Simulation summary

We ran PBEsol on SrAg6F8 (space group R-3) (+1.5% uniaxial strain along [1-100]) and found that its lattice parameter c is 9.363 Å, its mass density is 6.422 g cm⁻³, its average nearest-neighbour interatomic distance is 2.249 Å, its minimum first-shell coordination distance d_min of F is 2.226 Å, its largest F–ligand distance in the first coordination shell is 2.824 Å and its strain averaged over the two transverse directions is -0.678 %.

When CaMg2Sb2 (space group P-3m1) is calculated with PBEsol, the formation energy per atom is -0.7 eV per atom.